We ran PBEsol+DMFT on HfCoPdIn (F-43m, #216) and found that its theoretical bandgap energy is 0.0 eV. We ran HSE06@PBE on NaBaHfNbO6 (F-43m, #216) and found that its theoretical bandgap energy is 4.3 eV. When Pb2CdS2Se (Imm2, #44) (shear strain of +0.75% between the [001] and [100] directions) is calculated with GW (G0W0 from HSE06), the theoretical bandgap energy is 1.3 eV. When SnSiO4 (Cmmm, #65) is calculated with LDA, the theoretical bandgap energy is 2.3 eV.